1. GaN capped with Si3N4 on its polar surfaces, Ga atom (bonded to 3 N at 1.83 to 1.87 Å; 2.3 Å from the defect's centre; 0.6 Å into the GaN from the interface at the Ga face (0001) of GaN) at an N vacancy (charge +3; 1.4 Å into the GaN from the interface at the Ga face (0001) of GaN) in a stack: HSE06 ΔSCF (remark: atoms' shifts narrowly missed their lab check; one small model of the interface) Ga 2p binding energy shift with respect to the same atom without the defect 2.14 eV
2. Si-H cleavage by OH⁻(aq) in SiH(SiH3)2-H (cluster model for Si), 1 further explicit water, etchant at 1 mol/L, associative path: PBE0-D3(BJ)/SMD//B3LYP-D4 (remark: this method missed its lab check; with so few waters the separated reactants lie too high, so the etchant seems too reactive) relative Gibbs energy of the pre-reactive complex (25 °C, separated reactants as zero) 26.7 kJ mol⁻¹, Gibbs free energy of the first transition state (Si-O bond formation) relative to the separated reactants at 25 °C 39.2 kJ mol⁻¹, ΔGIM relative to the sum of the isolated reactants (adduct intermediate, T = 25 °C) 7.8 kJ mol⁻¹, Gibbs free energy of TS2 (Si–H bond cleavage with H transfer) relative to the separated reactants at 25 °C 41.3 kJ mol⁻¹, Gibbs free energy change from the separated reactants to the product complex at 25 °C -55.6 kJ mol⁻¹
3. hydrogen interstitial close to the amorphous Al2O3/amorphous InGa3Zn2O8 interface, 4.0 Å from interface 1 in a-InGa3Zn2O8, bonded to 1 O for q = +1 and to 1 Ga + 1 Zn for q = -1: HSE06 hybrid DFT (remark: one site in one model; one charge is only metastable; includes a wider rearrangement of the stack; this method missed its lab check) Fermi level above the amorphous InGa3Zn2O8 VBM at which charge states +1 and 0 have equal formation energy 6.19 eV, trap depth below the conduction band of amorphous InGa3Zn2O8, +1/0 transition -3.33 eV, Fermi level above the amorphous Al2O3 VBM at which charge states +1 and 0 have equal formation energy 5.95 eV, trap depth below the conduction band of amorphous Al2O3, +1/0 transition -0.52 eV
4. Ga-Zn-O in the amorphous phase (Ga:Zn at. ratio 5:1), H atom (neighbours Ga at 1.56 Å (which has 3 O), Zn at 1.98 Å (4 O), Zn at 2.03 Å (4 O); nearest O at 2.36 and 2.45 Å) at an O vacancy holding one H (charge 0; as H on metal; the missing O was bonded to 2 Ga and 2 Zn; nearest metals Zn at 1.8 Å, Ga at 1.9 Å, Zn at 2.2 Å, Ga at 2.3 Å and Ga at 3.2 Å): HSE06 on r²SCAN geometries (remark: not checked against measurements; a learned potential made the glass; this form is never the stable one in HSE06) A_iso(¹H) 9.3 MHz, principal hyperfine parameter Aii of ¹H (smallest in magnitude) 8.1 MHz, middle eigenvalue of the ¹H hyperfine matrix (ordered by magnitude) 8.6 MHz, largest-magnitude principal value of the ¹H hyperfine tensor 11.2 MHz
5. Al(CH3)3* on Ru(0001): RPBE//rev-vdW-DF2 (remark: the same calculation in rev-vdW-DF2 missed its lab check; some starts fell apart, so it may be short-lived) surface binding energy of the adsorbate, Eb (negative if bound) -0.36 eV, ΔEf (vs. Al(s), CH4(g), H2(g)) 1.75 eV
6. otherwise clean Si0.75Ge0.25(001)-2×1, reaction H* + H* → H2(g) (recombinative desorption) at the two atoms of one dimer (Si-H and Si-H), A = 2.41 nm² per surface cell: r²SCAN+rVV10 (remark: one random arrangement of the alloy) ZPE correction to Ea -0.10 eV, difference in zero-point energy between the separated products and the reactant state (products minus reactant) -0.16 eV
7. gas-phase dissociative ionization e⁻ + ZnMe(NHtBu) → Zn(NHtBu) + CH3⁺ + 2 e⁻: r²SCAN-D4//ωB97X-D3(BJ) (remark: not checked against measurements) thermochemical onset at 0 K 13.17 eV
8. hafnium boride HfB12 [Fm-3m, No. 225]: rev-vdW-DF2 (remark: not checked against measurements) ΔfG at T = 200 °C within the harmonic approximation -0.211 eV/atom, ΔfG at T = 300 °C within the harmonic approximation -0.213 eV/atom, ΔfG at T = 400 °C within the harmonic approximation -0.216 eV/atom